First-principles data

[a dielectric-dependent hybrid + spin-orbit coupling] Sr0.5Pb0.5Hf0.5Sn0.5O3/LaY0.75Al0.25O3 heterojunction on Sr0.5Pb0.5Hf0.5Sn0.5O3(001) (remark: this method failed a lab check: barrier for electrons): electron barrier from the first layer into the second = 1.91 eV
[HSE06 + spin-orbit coupling] Al0.875Ga0.125P0.6875Sb0.3125/AlAs0.0625P0.9375 on AlAs0.4375P0.5625(001): electron barrier from the first layer into the second = -0.197 eV, hole barrier from the first layer into the second = 1.05 eV, calculated first layer's gap = 1.21 eV, calculated second layer's gap = 2.06 eV
[HSE06 + spin-orbit coupling] CdS0.0625Se0.3125Te0.625/Mg0.75Cd0.25Te heterojunction on MgTe(001): electron barrier from the first layer into the second = 1.03 eV, hole barrier from the first layer into the second = 0.345 eV, calculated first layer's gap = 1.11 eV, calculated second layer's gap = 2.48 eV
[HSE06 + spin-orbit coupling] GaP0.75As0.25/Al0.9375In0.0625P heterojunction on In0.1875Ga0.8125P(001): electron barrier from the first layer into the second = -0.538 eV, hole barrier from the first layer into the second = 0.694 eV, calculated first layer's gap = 2.02 eV, calculated second layer's gap = 2.18 eV
[HSE06 + spin-orbit coupling] GaAs/In0.25Al0.125Ga0.625As0.5P0.5 heterojunction on GaAs(001): electron barrier from the first layer into the second = 0.181 eV, hole barrier from the first layer into the second = 0.239 eV, calculated first layer's gap = 1.30 eV, calculated second layer's gap = 1.72 eV
[HSE06 + spin-orbit coupling] GaAs/AlAs heterojunction on Al0.875Ga0.125As(001): electron barrier from the first layer into the second = 0.115 eV, hole barrier from the first layer into the second = 0.602 eV, calculated first layer's gap = 1.27 eV, calculated second layer's gap = 1.99 eV [measured: the interface of GaAs with AlAs: conduction band offset 0.29 eV (AlAs's edge is the higher, 300 K), valence band offset 0.42 eV (in size)]
[a dielectric-dependent hybrid + spin-orbit coupling] LaScO3/CaSnO3 heterojunction on KTaO3(001) (remark: this method failed a lab check: barrier for electrons): electron barrier from the first layer into the second = -2.20 eV
[HSE06 + spin-orbit coupling] Hg0.25Mg0.75S0.875Te0.125/GaAs0.125P0.375Sb0.5 heterojunction on InP(110) (remark: this method failed a lab check: barrier for electrons): electron barrier from the first layer into the second = 0.155 eV